compound  space group  system  functional  result
CdAl2  P-3m1  -  DFT-PBE  theoretical band gap 0.00 eV
NbWS4  P-6m2  -  DFT (LDA)  density of states within about 0.2 eV of the Fermi level 0.410 states/eV per atom
Ga6P5As  P-4m2  -0.5% uniaxial strain along [100]  GFN1-xTB (tight binding)  volume 22.7 Å³/atom
GaAl2P2As  Imm2  -  MACE-MPA-0 (machine-learned potential)  volume 21.6 Å³/atom
LaCaBi  I4/mmm  -  SevenNet-0 (machine-learned potential)  shear modulus (Hill average) 12.55 GPa; Young's modulus (Hill average) 33.37 GPa; elastic constant C11 40.20 GPa; elastic constant C12 25.60 GPa; elastic constant C13 26.44 GPa; elastic constant C33 62.70 GPa
monoclinic ZrO2  P21/c  -2% biaxial strain in the (001) plane  DFT-PBEsol  energy relative to the unstrained cell 11.89 meV/atom; mean in-plane stress, positive in tension -8.076 GPa
MgCdCo4O8  F-43m  -0.75% biaxial strain in the (110) plane  DFT-PBE  volume 10.2 Å³/atom
La2PbHfO6  R-3  -  r2SCAN+rVV10  lowest optical phonon at the zone centre (negative if imaginary) 71.83 cm⁻¹
TiTaCSi  P4/mmm  -  MACE-MPA-0 (machine-learned potential)  bulk modulus 174 GPa
VTiCN  R3m  -1.2% uniaxial strain along [0001]  DFT-PBEsol  volume 9.0 Å³/atom
Hf3SiO8  P2/m  at 12 GPa  DFT-PBEsol  lattice constant a 4.549 Å; lattice constant b 3.078 Å; lattice constant c 9.234 Å; density 8.883 g/cm³; mean distance to the nearest neighbour 1.925 Å; shortest distance from O to its first shell of neighbours 1.696 Å
TiAg3  Pm-3m  -  DFT-PBE  lowest optical phonon at the zone centre (negative if imaginary) 92.34 cm⁻¹
ZrTaNb2N4  P2/m  at 2.5 GPa  LAK  density of states within about 0.2 eV of the Fermi level 0.397 states/eV per atom
ZnSiS3  Cc  +3% uniaxial strain along [001]  DFT-PBEsol  volume 20.6 Å³/atom
TiReSe4  P-6m2  -  DFT (r2SCAN)  magnetic moment 0.14 μB/atom
double perovskite cesium sodium indium chloride  -  +1.6% biaxial strain in the (001) plane, other dimensions held  DFT-PBEsol  electron effective mass 0.43 m_e
Ba2ZrTiO6  Amm2  -  MACE-MPA-0 (machine-learned potential)  volume 14.6 Å³/atom
Cu2CrMnO4  C2/c  -  PBE+U  volume 11.6 Å³/atom
RuCoB2  I-4m2  on the lattice of FeCoB2  AM05  theoretical band gap 0.00 eV
Pt3CoAl4  R3  -  DFT-PBEsol  density 11.28 g/cm³; mean distance to the nearest neighbour 2.488 Å; lattice constant a 6.807 Å; lattice constant c 8.278 Å; mean distance from the Co site to its 7 nearest neighbours 2.547 Å
Cd4SSeTe2  Pm  at 0.5 GPa  PET-OMAD-S (machine-learned potential)  volume 29.9 Å³/atom
Co2Pd4Ge2Si  Pm  -  DFT-PBE  volume 14.3 Å³/atom
tripotassium antimonide  P6_3/mmc  at 3 GPa  DFT (r2SCAN)  lowest optical phonon at the zone centre (negative if imaginary) 27.78 cm⁻¹
plumbous bromide  Pnma  -2% uniaxial strain along [100]  rev-vdW-DF2  longest distance from Pb to its first shell of neighbours 3.059 Å; mean transverse strain 0.422 %